Relaxed structures from a DFT study of Zn on Hf's site near the interface of amorphous HfO2 on amorphous In3GaZn2O8

They can include metastable forms and reference structures, such as a clean host or a free molecule. Learned potentials proposed many of the starting structures, and made any amorphous part.

A periodic cell (Ga10Hf39In30O160Zn21, charge +2), relaxed in r2SCAN:
260
Lattice="11 0 0 0 11 0 0 0 26.6804" pbc="T T T"
O 5.934 8.232 0.057
O 7.856 1.485 0.163
In 1.68 9.256 0.276
O 4.342 5.759 0.351
O 4.835 0.215 0.62
Ga 0.854 4.117 0.738
O 3.423 8.266 0.728
O 10.499 5.417 0.938
In 9.71 1.897 1.032
Zn 4.906 2.073 1.097
O 0.333 7.83 1.169
O 7.341 9.858 1.25
O 7.041 5.214 1.396
Zn 6.848 7.223 1.429
O 8.769 7.383 1.651
In 9.544 9.428 1.729
In 4.939 9.487 1.828
Zn 7.116 0.612 1.867
O 0.592 2.648 1.929
O 0.676 10.269 1.916
In 1.899 0.965 1.962
O 1.931 5.091 1.989
In 3.634 6.548 2.125
In 8.89 5.261 2.369
Ga 0.704 6.483 2.421
O 9.134 0.404 2.465
O 3.509 2.214 2.471
Zn 5.92 4.157 2.488
O 6.319 2.286 2.594
O 9.133 3.2 2.846
O 5.385 7.611 2.784
O 3.161 10.405 2.893
Zn 2.995 3.855 3.328
O 2.084 7.359 3.321
O 5.858 10.729 3.389
O 4.589 5.043 3.49
O 10.491 5.924 3.689
In 1.528 9.285 3.678
Zn 4.287 0.838 3.764
O 10.229 9.111 3.854
Zn 7.705 2.374 3.978
In 10.992 3.402 4.016
O 0.656 1.294 4.257
O 7.857 5.624 4.256
In 9.918 0.129 4.487
In 9.219 7.411 4.641
In 5.753 6.598 4.678
O 1.839 3.974 4.832
O 7.263 8.095 4.936
O 7.996 0.704 4.994
In 6.638 9.98 5.242
O 3.507 1.352 5.418
O 7.068 3.099 5.725
O 9.804 3.681 5.684
O 3.832 6.938 5.677
O 1.838 9.369 5.739
Ga 8.115 4.651 5.856
In 1.54 1.139 6.194
In 2.621 5.299 6.226
O 4.732 9.752 6.239
O 6.274 5.482 6.386
O 10.636 0.053 6.51
O 9.914 7.925 6.535
Ga 3.342 8.515 6.485
Ga 4.265 0.448 6.841
Zn 5.517 3.61 6.858
In 7.639 1.414 7.013
Zn 0.303 9.191 6.955
O 7.377 10.355 7.194
O 5.549 1.623 7.407
O 3.848 4.24 7.497
O 8.792 5.322 7.469
O 1.046 5.531 7.518
In 10.586 3.983 7.687
O 2.756 0.326 7.869
O 0.867 2.257 7.906
Ga 9.15 7.064 7.926
O 9.095 2.331 8.116
Zn 6.387 6.066 8.194
O 2.836 8.111 8.224
In 10.358 0.596 8.565
O 6.332 4.089 8.808
O 7.545 7.558 8.753
O 0.512 9.768 8.848
Zn 1.472 6.748 8.994
In 7.023 9.667 9.088
Zn 2.155 1.935 9.322
O 10.417 7.03 9.276
Zn 5.405 1.302 9.412
In 2.664 9.802 9.485
In 4.323 4.47 9.572
O 4.964 10.375 9.593
O 7.278 1.2 9.676
O 9.059 10.041 9.716
In 8.017 3.378 9.754
O 10.056 4.253 9.801
O 5.286 6.435 9.838
O 3.989 2.448 9.881
O 2.652 5.651 10.237
Ga 10.516 8.816 10.24
O 10.456 1.19 10.543
O 2.316 0.456 10.704
O 1.333 8 10.684
Ga 9.814 5.92 10.782
In 7.021 7.073 11.024
In 3.775 7.187 11.132
In 8.523 0.562 11.235
O 1.658 2.944 11.198
O 8.021 5.267 11.179
O 6.658 9.111 11.172
O 9.182 7.678 11.326
In 10.604 3.043 11.588
O 3.534 9.155 11.588
Ga 5.145 10.125 11.571
O 8.494 2.688 11.753
Zn 0.807 0.408 11.869
In 3.577 1.927 11.925
O 4.067 4.078 12.084
In 2.035 4.778 12.117
O 10.854 9.698 12.073
O 5.438 0.891 12.226
O 10.878 5.236 12.178
O 5.411 6.763 12.552
In 1.354 8.325 12.781
Zn 8.046 4.202 12.905
In 9.159 8.795 13.108
O 8.125 10.718 13.06
O 10.791 1.496 13.156
O 2.605 6.584 13.172
Ga 4.994 5.1 13.271
O 2.56 0.949 13.51
O 5.214 9.858 13.67
O 6.397 4.076 13.805
O 10.717 7.483 13.87
O 1.213 3.89 13.956
Zn 5.883 8.05 13.996
O 7.736 7.692 14.053
Hf 6.352 0.431 14.234
Zn 3.378 10.347 14.33
O 9.209 4.545 14.412
Hf 10.972 5.565 14.386
Zn 9.739 0.677 14.634
Hf 1.191 1.985 14.699
O 2.238 8.76 14.667
O 4.315 5.292 15.004
O 5.176 1.921 15.093
O 8.063 0.414 15.416
Hf 3.134 6.99 15.355
O 0.467 10.944 15.379
O 10.386 2.393 15.625
Zn 8.285 6.72 15.568
O 4.896 7.974 15.668
Hf 5.799 3.891 15.782
O 1.48 5.903 15.824
O 2.444 2.358 16.225
O 5.842 10.762 16.181
O 9.98 5.935 16.264
O 3.101 10.72 16.272
O 7.459 2.789 16.388
Hf 9.226 3.851 16.448
O 6.969 5.428 16.381
Hf 1.357 9.727 16.686
Hf 4.335 1.188 16.867
O 7.638 7.936 17.044
Hf 5.807 8.931 17.202
Hf 7.785 0.907 17.337
O 2.489 7.826 17.273
O 4.63 3.394 17.352
O 10.798 8.286 17.372
O 0.142 4.083 17.565
Hf 0.655 6.417 17.657
O 9.478 10.688 17.673
Hf 2.038 3.311 17.917
O 9.262 2.101 18.199
O 8.629 4.653 18.239
O 5.947 1.264 18.337
Hf 7.059 6.047 18.343
Hf 9.042 8.804 18.343
O 5.311 7.376 18.428
O 4.488 9.891 18.515
O 7.221 10.016 18.513
O 1.294 10.666 18.474
O 3.364 1.86 18.686
O 2.177 5.18 18.708
O 0.906 2.137 19.129
Hf 10.496 0.557 19.233
O 5.995 4.794 19.325
Hf 10.079 3.672 19.447
Hf 3.606 8.145 19.399
Hf 5.238 2.979 19.463
O 10.69 5.859 19.495
O 8.348 7.18 19.484
O 1.503 7.717 19.756
O 10.025 9.473 19.995
Hf 5.895 10.674 20.038
Hf 2.499 0.682 20.125
O 6.835 2.456 20.538
O 3.635 6.533 20.63
O 4.529 1.027 20.74
O 9.819 1.933 20.669
O 8.723 4.482 20.744
Hf 1.54 5.768 20.652
O 2.721 9.716 20.755
O 5.072 9.009 20.907
O 0.622 0.181 21.019
O 4.274 3.67 21.137
O 0.491 3.976 21.051
Hf 9.304 6.337 21.145
Hf 0.7 9.072 21.215
O 7.348 10.63 21.353
O 2.301 1.888 21.77
O 0.119 6.968 21.882
Hf 0.27 2.115 22.12
Hf 7.542 3.445 22.057
O 8.04 7.603 22.082
Hf 4.407 5.474 22.213
O 6.424 5.159 22.407
O 2.277 5.64 22.548
Hf 3.92 9.14 22.616
Hf 4.173 2.127 22.671
Hf 8.196 9.524 22.675
O 1.971 8.577 22.841
O 10.219 9.368 22.817
O 8.897 5.381 23.078
O 4.335 0.022 23.156
O 9.076 2.601 23.201
O 6.252 2.276 23.297
O 4.745 7.347 23.26
O 4.064 4.033 23.627
O 0.596 0.663 23.749
O 0.551 3.254 23.821
Hf 7.276 6.562 23.792
Hf 1.354 6.878 23.828
O 7.174 8.614 24.2
O 8.645 10.978 24.173
Hf 9.807 4.17 24.483
O 3.238 1.808 24.57
Hf 10.47 10.25 24.711
Hf 7.531 1.604 24.785
O 10.928 5.923 24.901
O 3.761 9.205 24.872
O 5.748 5.816 25.004
O 2.795 6.292 25.081
O 6.191 0.136 25.192
O 0.586 8.497 25.249
Hf 4.158 0.119 25.304
Hf 1.192 1.88 25.281
O 8.029 3.571 25.268
O 8.37 6.334 25.515
Hf 3.85 4.344 25.588
Hf 4.474 7.384 25.581
Zn 7.267 9.492 25.977
O 10.777 0.602 26.219
O 10.627 3.17 26.191
Zn 6.801 4.653 26.247
O 9.299 9.116 26.202
O 5.306 3.207 26.337
O 2.209 3.481 26.327
Hf 10.02 7.116 26.344
O 2.32 0.295 26.478

A periodic cell (Ga10Hf39In30O160Zn21, charge +4), relaxed in r2SCAN:
260
Lattice="11 0 0 0 11 0 0 0 26.6804" pbc="T T T"
O 5.933 8.237 0.061
O 7.842 1.487 0.18
O 4.344 5.76 0.349
In 1.677 9.257 0.276
O 4.842 0.219 0.602
Ga 0.854 4.119 0.738
O 3.422 8.266 0.725
O 10.494 5.415 0.934
In 9.708 1.896 1.038
Zn 4.894 2.078 1.089
O 0.325 7.832 1.169
O 7.343 9.866 1.232
O 7.036 5.213 1.402
Zn 6.843 7.221 1.439
O 8.763 7.383 1.648
In 9.557 9.421 1.731
In 4.929 9.485 1.826
Zn 7.116 0.61 1.878
O 0.585 2.656 1.933
O 0.685 10.265 1.922
In 1.886 0.971 1.989
O 1.931 5.093 1.989
In 3.635 6.545 2.128
In 8.889 5.258 2.369
Ga 0.703 6.485 2.422
O 9.133 0.395 2.464
O 3.508 2.218 2.465
Zn 5.922 4.152 2.495
O 6.305 2.277 2.606
O 5.384 7.613 2.785
O 9.127 3.197 2.855
O 3.175 10.414 2.896
Zn 2.995 3.858 3.33
O 2.086 7.36 3.32
O 5.872 10.724 3.371
O 4.591 5.042 3.495
O 10.491 5.917 3.688
In 1.538 9.286 3.682
Zn 4.307 0.85 3.756
O 10.234 9.11 3.856
Zn 7.703 2.372 3.983
In 10.994 3.408 4.015
O 0.666 1.291 4.245
O 7.859 5.621 4.265
In 9.923 0.129 4.487
In 9.224 7.412 4.642
In 5.757 6.596 4.677
O 1.843 3.971 4.84
O 7.265 8.088 4.948
O 7.998 0.704 4.997
In 6.644 9.976 5.24
O 3.525 1.364 5.411
O 7.085 3.098 5.742
O 9.815 3.673 5.696
O 3.842 6.942 5.678
O 1.85 9.382 5.741
Ga 8.134 4.651 5.859
In 1.553 1.145 6.182
In 2.636 5.302 6.22
O 4.74 9.761 6.236
O 6.269 5.468 6.395
O 10.645 0.064 6.51
O 9.927 7.923 6.535
Ga 3.352 8.521 6.482
Ga 4.279 0.458 6.833
Zn 5.534 3.611 6.857
Zn 0.309 9.197 6.948
In 7.661 1.408 7.022
O 7.374 10.357 7.197
O 5.563 1.636 7.41
O 3.866 4.238 7.493
O 8.799 5.322 7.474
O 1.073 5.528 7.535
In 10.6 3.985 7.694
O 2.771 0.339 7.867
O 0.881 2.261 7.903
Ga 9.159 7.067 7.924
O 9.112 2.328 8.137
Zn 6.394 6.074 8.197
O 2.844 8.109 8.223
In 10.39 0.602 8.569
O 6.337 4.094 8.81
O 7.556 7.56 8.758
O 0.529 9.769 8.846
Zn 1.474 6.751 9.004
In 7.038 9.669 9.093
Zn 2.179 1.932 9.305
O 10.43 7.035 9.275
Zn 5.419 1.308 9.416
In 2.682 9.803 9.473
In 4.332 4.476 9.576
O 4.976 10.384 9.595
O 7.289 1.199 9.671
O 9.075 10.056 9.716
In 8.025 3.399 9.755
O 10.068 4.263 9.803
O 5.296 6.439 9.841
O 4.001 2.451 9.881
O 2.654 5.651 10.242
Ga 10.528 8.828 10.238
O 10.493 1.186 10.561
O 2.327 0.459 10.687
O 1.337 7.985 10.678
Ga 9.826 5.93 10.788
In 7.03 7.082 11.031
In 3.784 7.186 11.135
In 8.541 0.569 11.234
O 1.669 2.936 11.213
O 8.034 5.276 11.187
O 6.675 9.127 11.18
O 9.198 7.691 11.321
In 10.613 3.058 11.583
O 3.534 9.157 11.576
Ga 5.148 10.126 11.572
O 8.505 2.693 11.743
Zn 0.851 0.435 11.894
In 3.591 1.939 11.926
O 4.074 4.084 12.085
In 2.043 4.777 12.13
O 10.889 9.706 12.07
O 5.442 0.896 12.225
O 10.888 5.239 12.182
O 5.419 6.767 12.552
In 1.357 8.313 12.783
Zn 8.046 4.2 12.906
In 9.177 8.797 13.108
O 8.168 10.737 13.076
O 10.774 1.492 13.153
O 2.612 6.585 13.175
Ga 5.006 5.104 13.273
O 2.508 0.919 13.464
O 5.208 9.865 13.663
O 6.399 4.066 13.807
O 10.716 7.477 13.872
O 1.199 3.876 13.961
O 7.741 7.703 14.047
Zn 5.886 8.058 13.995
Hf 6.34 0.44 14.242
Zn 3.367 10.338 14.321
O 9.207 4.536 14.417
Hf 10.969 5.558 14.394
Zn 9.695 0.672 14.592
Hf 1.175 1.968 14.71
O 2.227 8.757 14.671
O 4.318 5.293 15.004
O 5.157 1.922 15.086
O 8.044 0.403 15.429
Hf 3.132 6.988 15.357
O 0.44 10.952 15.376
O 10.346 2.38 15.6
Zn 8.283 6.727 15.561
O 4.891 7.977 15.659
Hf 5.789 3.891 15.783
O 1.474 5.902 15.827
O 2.432 2.353 16.217
O 5.82 10.761 16.175
O 9.965 5.931 16.275
O 3.081 10.729 16.254
O 7.444 2.782 16.395
O 6.988 5.412 16.378
Hf 9.203 3.852 16.457
Hf 1.342 9.725 16.682
Hf 4.324 1.183 16.865
O 7.628 7.93 17.042
Hf 5.797 8.931 17.197
Hf 7.777 0.906 17.349
O 2.483 7.829 17.274
O 4.614 3.391 17.352
O 10.791 8.289 17.366
O 0.131 4.066 17.549
Hf 0.653 6.425 17.659
O 9.471 10.691 17.681
Hf 2.034 3.31 17.912
O 9.257 2.107 18.196
O 5.938 1.259 18.34
O 8.623 4.659 18.257
Hf 7.046 6.063 18.335
Hf 9.035 8.806 18.341
O 5.303 7.369 18.421
O 4.476 9.887 18.507
O 7.21 10.011 18.505
O 1.29 10.668 18.469
O 3.354 1.854 18.681
O 2.164 5.176 18.704
O 0.9 2.136 19.128
Hf 10.492 0.552 19.239
O 6.001 4.781 19.311
Hf 3.589 8.141 19.39
Hf 5.22 2.969 19.458
Hf 10.092 3.666 19.45
O 10.683 5.85 19.491
O 8.339 7.18 19.485
O 1.489 7.711 19.748
O 10.019 9.47 19.992
Hf 5.887 10.66 20.035
Hf 2.497 0.672 20.12
O 6.835 2.475 20.533
O 3.624 6.53 20.623
O 4.533 1.03 20.735
O 9.819 1.931 20.675
O 8.726 4.472 20.746
Hf 1.535 5.767 20.652
O 2.717 9.707 20.748
O 5.068 9.001 20.903
O 0.622 0.175 21.017
O 4.267 3.671 21.131
O 0.494 3.97 21.05
Hf 9.295 6.34 21.141
Hf 0.693 9.068 21.214
O 7.347 10.639 21.343
O 2.3 1.882 21.764
O 0.109 6.964 21.878
Hf 0.276 2.105 22.123
Hf 7.538 3.453 22.068
O 8.037 7.607 22.089
Hf 4.397 5.474 22.208
O 6.416 5.161 22.405
O 2.272 5.639 22.549
Hf 3.915 9.134 22.61
Hf 4.166 2.128 22.666
Hf 8.191 9.535 22.671
O 1.965 8.572 22.838
O 10.211 9.374 22.814
O 8.88 5.365 23.072
O 4.339 0.018 23.151
O 9.05 2.596 23.223
O 6.247 2.273 23.298
O 4.745 7.344 23.259
O 4.063 4.03 23.624
O 0.591 0.662 23.751
O 0.54 3.25 23.82
Hf 7.264 6.564 23.786
Hf 1.347 6.877 23.828
O 7.162 8.621 24.202
O 8.631 10.975 24.181
Hf 9.805 4.165 24.491
O 3.227 1.806 24.56
Hf 10.464 10.248 24.709
Hf 7.524 1.608 24.787
O 10.918 5.919 24.895
O 3.748 9.202 24.866
O 5.742 5.817 25.004
O 2.791 6.29 25.082
O 6.18 0.134 25.218
Hf 4.139 0.116 25.291
Hf 1.186 1.878 25.286
O 8.029 3.559 25.301
O 0.578 8.495 25.251
O 8.363 6.324 25.506
Hf 3.843 4.345 25.584
Hf 4.464 7.386 25.579
Zn 7.273 9.471 25.977
O 10.777 0.594 26.225
O 10.624 3.163 26.194
Zn 6.796 4.663 26.25
O 9.29 9.111 26.197
O 5.305 3.208 26.331
O 2.204 3.48 26.324
Hf 10.017 7.11 26.343
O 2.322 0.297 26.483

A periodic cell (Ga10Hf39In30O160Zn21, charge +2), relaxed in r2SCAN:
260
Lattice="11 0 0 0 11 0 0 0 26.6804" pbc="T T T"
O 7.883 1.104 0.125
In 1.834 9.209 0.16
O 4.407 5.843 0.285
O 4.783 0.198 0.601
Ga 0.862 4.092 0.738
O 3.692 8.345 0.666
O 10.509 5.405 0.912
In 9.668 1.844 1.011
O 0.515 7.753 1.047
Zn 5.038 2.023 1.103
O 6.935 9.499 1.362
O 7.052 5.451 1.461
O 8.945 7.429 1.708
In 9.83 9.393 1.725
Zn 7.029 7.551 1.76
In 1.953 0.96 1.94
O 0.61 2.607 1.913
O 1.984 5.076 1.946
O 0.833 10.183 1.861
In 4.863 9.622 2.039
Zn 7.193 0.416 2.087
In 3.718 6.546 2.081
O 9.177 0.27 2.437
In 8.935 5.246 2.361
Ga 0.782 6.469 2.391
O 3.563 2.229 2.451
O 6.43 2.364 2.511
Zn 5.993 4.211 2.473
O 9.164 3.167 2.804
O 5.372 7.662 2.832
O 3.167 10.485 3.028
O 2.175 7.38 3.242
Zn 3.039 3.873 3.298
O 4.627 5.07 3.467
O 5.851 10.849 3.553
O 10.563 5.923 3.658
In 1.603 9.273 3.734
Zn 4.293 0.978 3.858
O 10.367 9.094 3.882
Zn 7.708 2.39 3.973
In 0.025 3.371 4.005
O 0.679 1.272 4.265
O 7.926 5.631 4.254
In 9.954 0.102 4.509
In 9.286 7.398 4.632
In 5.773 6.605 4.697
O 1.873 3.982 4.796
O 7.318 8.132 4.799
O 8.055 0.718 4.982
In 6.665 9.977 5.3
O 3.508 1.4 5.514
O 7.084 3.105 5.714
O 9.833 3.683 5.667
O 3.855 6.929 5.701
O 1.876 9.313 5.793
Ga 8.139 4.654 5.858
In 1.547 1.145 6.227
In 2.635 5.279 6.228
O 4.764 9.734 6.313
O 6.324 5.506 6.379
O 10.668 0.038 6.529
O 9.912 7.932 6.537
Ga 3.383 8.489 6.552
Ga 4.278 0.435 6.896
Zn 5.532 3.602 6.867
In 7.666 1.426 6.998
Zn 0.322 9.172 6.979
O 7.458 10.355 7.205
O 5.587 1.601 7.419
O 3.865 4.241 7.502
O 8.819 5.315 7.472
O 1.053 5.537 7.504
In 10.603 3.986 7.687
O 2.756 0.311 7.902
O 0.877 2.263 7.923
Ga 9.155 7.061 7.929
O 9.116 2.332 8.113
Zn 6.39 6.065 8.195
O 2.877 8.088 8.289
In 10.361 0.586 8.578
O 7.55 7.567 8.749
O 6.345 4.086 8.804
O 0.523 9.759 8.865
Zn 1.475 6.737 8.998
In 7.042 9.684 9.1
Zn 2.159 1.937 9.343
O 10.423 7.033 9.276
Zn 5.433 1.318 9.431
In 2.666 9.805 9.509
In 4.33 4.466 9.572
O 4.988 10.387 9.593
O 7.304 1.201 9.69
In 8.033 3.379 9.75
O 9.074 10.046 9.732
O 10.068 4.257 9.803
O 5.293 6.429 9.832
O 3.999 2.446 9.889
O 2.655 5.643 10.24
Ga 10.524 8.812 10.255
O 10.475 1.197 10.549
O 2.322 0.461 10.723
O 1.33 7.987 10.707
Ga 9.818 5.925 10.781
In 7.023 7.078 11.021
In 3.771 7.197 11.099
O 1.664 2.951 11.209
O 8.024 5.274 11.169
O 6.668 9.113 11.181
In 8.546 0.572 11.252
O 9.187 7.681 11.33
In 10.611 3.054 11.589
O 3.542 9.159 11.575
Ga 5.153 10.131 11.567
O 8.504 2.7 11.754
Zn 0.817 0.418 11.892
In 3.578 1.933 11.937
O 4.066 4.08 12.089
In 2.038 4.788 12.124
O 10.854 9.708 12.081
O 5.439 0.899 12.227
O 10.881 5.248 12.18
O 5.398 6.772 12.539
In 1.349 8.329 12.79
Zn 8.043 4.213 12.896
In 9.153 8.803 13.108
O 8.123 10.726 13.069
O 10.774 1.502 13.157
O 2.595 6.589 13.192
Ga 4.992 5.113 13.263
O 2.538 0.95 13.512
O 5.197 9.862 13.66
O 6.395 4.089 13.798
O 10.709 7.499 13.877
O 1.2 3.899 13.959
Zn 5.87 8.058 13.984
O 7.724 7.704 14.051
Hf 6.339 0.433 14.23
Zn 3.366 10.352 14.333
O 9.194 4.577 14.406
Hf 10.966 5.582 14.383
Zn 9.717 0.686 14.639
Hf 1.16 1.999 14.702
O 2.226 8.766 14.679
O 4.307 5.295 14.996
O 5.161 1.93 15.076
Hf 3.129 6.988 15.35
O 8.042 0.416 15.422
O 0.441 10.945 15.37
O 10.367 2.402 15.63
Zn 8.269 6.723 15.561
O 4.886 7.978 15.659
Hf 5.789 3.898 15.769
O 1.473 5.912 15.832
O 2.424 2.374 16.22
O 5.806 10.76 16.164
O 9.975 5.955 16.254
O 3.073 10.732 16.273
O 7.449 2.797 16.379
Hf 9.208 3.874 16.43
O 6.946 5.439 16.376
Hf 1.329 9.741 16.67
Hf 4.314 1.201 16.845
O 7.623 7.933 17.046
Hf 5.796 8.935 17.194
Hf 7.768 0.923 17.336
O 4.622 3.398 17.339
O 2.489 7.835 17.289
O 10.78 8.296 17.363
O 0.112 4.088 17.562
Hf 0.628 6.428 17.65
O 9.462 10.692 17.667
Hf 2.001 3.316 17.912
O 9.225 2.092 18.239
O 8.609 4.663 18.213
O 5.913 1.265 18.309
Hf 7.044 6.031 18.347
Hf 9.02 8.815 18.328
O 5.283 7.379 18.411
O 4.477 9.896 18.517
O 7.202 10.028 18.5
O 1.26 10.678 18.468
O 3.335 1.872 18.671
O 2.149 5.183 18.702
O 0.868 2.142 19.133
Hf 10.457 0.568 19.238
O 5.962 4.8 19.333
Hf 3.568 8.138 19.342
Hf 5.215 2.984 19.438
Hf 10.043 3.684 19.431
O 10.651 5.872 19.489
O 8.297 7.208 19.515
O 1.457 7.716 19.729
O 9.991 9.482 19.983
Hf 5.881 10.691 20.026
Hf 2.474 0.677 20.093
O 6.806 2.391 20.495
Hf 1.507 5.776 20.632
O 3.6 6.552 20.611
O 4.495 1.02 20.723
O 9.78 1.962 20.717
O 8.679 4.508 20.705
O 2.694 9.705 20.718
O 5.073 9.038 20.912
O 0.603 0.187 21.007
O 0.467 3.992 21.034
O 4.243 3.662 21.118
Hf 9.274 6.347 21.123
Hf 0.666 9.077 21.179
O 7.393 10.632 21.316
O 2.282 1.895 21.743
O 0.079 6.977 21.874
Hf 7.548 3.384 21.981
Hf 0.287 2.133 22.101
Hf 4.378 5.467 22.174
O 8.047 7.598 22.196
O 6.412 5.11 22.364
O 2.252 5.626 22.523
Hf 3.855 9.144 22.56
Hf 4.154 2.127 22.651
Hf 8.16 9.563 22.684
O 1.903 8.583 22.798
O 10.155 9.424 22.787
O 8.903 5.289 23.049
O 4.282 0.008 23.125
O 4.623 7.342 23.235
O 6.218 2.328 23.259
O 8.944 2.555 23.311
O 4.039 4.04 23.614
O 0.559 0.668 23.742
O 0.468 3.253 23.814
Hf 7.299 6.393 23.764
Hf 1.335 6.875 23.789
O 6.965 8.45 24.142
O 8.533 10.88 24.258
O 3.209 1.813 24.541
Hf 9.76 4.178 24.555
Hf 10.447 10.247 24.718
Hf 7.502 1.71 24.756
O 10.936 5.915 24.888
O 3.587 9.208 24.862
O 5.733 5.787 24.952
O 6.083 0.32 25.097
O 2.802 6.332 25.05
O 0.56 8.499 25.201
Hf 4.107 0.123 25.275
Hf 1.167 1.884 25.271
O 8.024 3.564 25.464
O 8.419 6.26 25.487
Hf 4.465 7.401 25.489
O 6.362 8.567 25.463
Hf 3.874 4.357 25.575
O 10.771 0.593 26.207
O 10.617 3.14 26.212
Zn 7.4 10.129 26.228
O 2.197 3.514 26.272
Zn 6.786 4.772 26.345
Hf 10.045 7.129 26.331
O 9.323 9.151 26.279
O 5.323 3.265 26.38
O 2.3 0.323 26.463
